BaTi2Te4 [C2/m] was studied in r2SCAN, where its volume equals 32.4 Å³/atom. Within r²SCAN+rVV10, As4Te4 [P21/c] is found to have a volume of 30.3 Å³/atom. Within r2SCAN, Ba3Ni3As4 [C2] is found to have a volume of 25.6 Å³/atom. Within PBEsol, Sc2Mn3Fe [P63/mmc] is found to have a volume of 13.3 Å³/atom.